PBEsol predicts that monoclinic Sc2Al3Si2 (C2/m) has a polycrystalline shear wave velocity of 4.853 km/s and a θD^el of 624.1 K.
PET-OMat-S (machine-learned potential) gives tetragonal Nb2WMo (P4/mmm) a V/N of 17.0 Å³ per atom.
HSE06 gives orthorhombic HfZrCoNi (110) (Amm2) (thickness t = 3.8 Å) an electron work function of 3.81 eV.
PBEsol gives substitutional Sb on the Te site (SbTe) (next to 1 Ga and 2 In) in a sheet of In2Ga4Te3S3 (16.7% Sb substitution) (remark: doubtful) an electron work function of 5.40 eV.
r2SCAN+rVV10+SOC predicts that substitutional Zr on the Sc site (ZrSc) (12-fold site) in monoclinic Sc3Zn9Al2 (C2/m) (1/6 substitution) has a density of electronic states g(E) within roughly 0.4 eV on either side of the Fermi level of 0.426 states/eV per atom.
r2SCAN gives a neutral Al interstitial in Sr2Zn4InAl3 (P-4m2) (30-atom cell, from the pure elements) a defect formation enthalpy ΔHf of 1.26 eV.
HSE06+D3(BJ) predicts that a freestanding sheet of 2H-vanadium(IV) selenide (2 ML) has a max. atomic spin moment ms of 1.362 μ_B.
HSEsol gives substitutional Al on the Si site (AlSi) in a sheet of silicon monophosphide (SiP) (1/32 substitution) (remark: doubtful) an EA of 5.77 eV.